Computed values

r2SCAN meta-GGA run on (10-10) NaMo3Se3 surface (P63/m), Se termination above Na finished: perpendicular relaxation of the outermost selenium atoms away from the slab's central plane = -0.01 angstrom
r2SCAN meta-GGA run on (131) Sc6AsS5 surface (C2/m), Sc6AsS5 termination above Sc6AsS5 finished: perpendicular relaxation of the outermost scandium atoms away from the slab's central plane = -0.19 angstrom, perpendicular relaxation of the outermost sulfur atoms away from the slab's central plane = 0.10 angstrom, perpendicular relaxation of the outermost arsenic atoms away from the slab's central plane = 0.29 angstrom
r2SCAN meta-GGA run on (010) NaCaAsO4 surface (Pnma), a half-occupied layer of Na termination above O finished: perpendicular relaxation of the outermost sodium atoms away from the slab's central plane = 0.03 angstrom
r2SCAN meta-GGA run on CaPdPb (P-62m), (10-10) surface, ending in half a plane of CaPdPb over Pb finished: perpendicular relaxation of the outermost palladium atoms away from the slab's central plane = -0.31 angstrom, perpendicular relaxation of the outermost calcium atoms away from the slab's central plane = -0.31 angstrom, perpendicular relaxation of the outermost lead atoms away from the slab's central plane = 0.02 angstrom
r2SCAN meta-GGA run on (010) AlTaO4 surface (C2/m), AlTaO4 termination above AlTaO4 finished: perpendicular relaxation of the outermost aluminum atoms away from the slab's central plane = -0.13 angstrom, perpendicular relaxation of the outermost tantalum atoms away from the slab's central plane = -0.06 angstrom
r2SCAN meta-GGA run on (101) L10 FeNi surface (P4/mmm), FeNi termination above FeNi finished: perpendicular relaxation of the outermost iron atoms away from the slab's central plane = 0.01 angstrom, perpendicular relaxation of the outermost nickel atoms away from the slab's central plane = -0.06 angstrom
r2SCAN meta-GGA run on (10-10) TiCr2AlC2 surface (P63/mmc), 0.5 Al (out of TiAl) termination above Cr (out of CrC), C (out of CrC), TiAl0.5 (out of TiAl) and CrC finished: perpendicular relaxation of the outermost aluminum atoms away from the slab's central plane = -0.29 angstrom
r²SCAN+U+rVV10 run on (100) MnPdO4 surface (C2/m), 2 O termination above MnPd finished: perpendicular relaxation of the outermost oxygen atoms away from the slab's central plane = 0.01 angstrom
r²SCAN+rVV10 run on orthorhombic CsPbBr3 (Pnma), (001) surface, ending in half a plane of Br over Pb finished: perpendicular relaxation of the outermost bromine atoms away from the slab's central plane = -0.18 angstrom
r2SCAN meta-GGA run on (001) KNOF2 surface (Pnma), O termination above K finished: perpendicular relaxation of the outermost oxygen atoms away from the slab's central plane = 0.04 angstrom
r2SCAN meta-GGA run on (001) SrNi2P2 surface (I4/mmm), a half-occupied layer of Sr termination above P finished: perpendicular relaxation of the outermost strontium atoms away from the slab's central plane = -0.36 angstrom
r2SCAN meta-GGA run on BaC2O2N2 (R-3c), (10-110) surface, ending in O over N finished: perpendicular relaxation of the outermost oxygen atoms away from the slab's central plane = -0.94 angstrom
r2SCAN meta-GGA run on (103) Ba2Ag2CoO2Se2 surface (I4/mmm), a half-occupied layer of OSe2 termination above BaAg finished: perpendicular relaxation of the outermost oxygen atoms away from the slab's central plane = -0.56 angstrom
r2SCAN meta-GGA run on (103) ThCr2Si2-type PrNi2As2 surface, Ni termination above As finished: perpendicular relaxation of the outermost nickel atoms away from the slab's central plane = -0.43 angstrom
r2SCAN meta-GGA run on (01-12) GaAl(BO3)2 surface (R-3), a half-occupied layer of O termination above a half-occupied layer of B2O2, a half-occupied layer of O and GaAl finished: perpendicular relaxation of the outermost oxygen atoms away from the slab's central plane = -1.82 angstrom
r2SCAN meta-GGA run on (100) KMnO4 surface (Pnma), KO termination above O finished: perpendicular relaxation of the outermost potassium atoms away from the slab's central plane = -0.22 angstrom, perpendicular relaxation of the outermost oxygen atoms away from the slab's central plane = -0.25 angstrom
r2SCAN meta-GGA run on (100) Li2CaGeO4 surface (I-42m), 2 O termination above Li2CaGe finished: perpendicular relaxation of the outermost oxygen atoms away from the slab's central plane = -0.07 angstrom
r2SCAN meta-GGA run on (110) Dy3GaS6 surface (Cmc21), S termination above Dy, S and S finished: perpendicular relaxation of the outermost sulfur atoms away from the slab's central plane = 0.04 angstrom
r2SCAN meta-GGA run on (110) Nb2B3 surface (Cmcm), Nb termination above Nb and B finished: perpendicular relaxation of the outermost niobium atoms away from the slab's central plane = -0.20 angstrom
r²SCAN+rVV10 run on Rb2CuBr3 (Pnma), (100) surface, ending in Rb over Br and Br finished: perpendicular relaxation of the outermost rubidium atoms away from the slab's central plane = -0.28 angstrom
r2SCAN meta-GGA run on (101) V2Si surface (Pnma), Si termination above V finished: perpendicular relaxation of the outermost silicon atoms away from the slab's central plane = 0.13 angstrom
r²SCAN+rVV10 run on (100) BaIn2P2 surface (P21/m), In termination above P finished: perpendicular relaxation of the outermost indium atoms away from the slab's central plane = -0.51 angstrom
r2SCAN meta-GGA run on (10-11) Mg2PtSi surface (P63/mmc), Mg termination above MgSi finished: perpendicular relaxation of the outermost magnesium atoms away from the slab's central plane = 0.00 angstrom
r2SCAN meta-GGA run on (10-12) SrPdP surface (P63/mmc), PdP termination above 2 Sr finished: perpendicular relaxation of the outermost palladium atoms away from the slab's central plane = -0.06 angstrom, perpendicular relaxation of the outermost phosphorus atoms away from the slab's central plane = -0.22 angstrom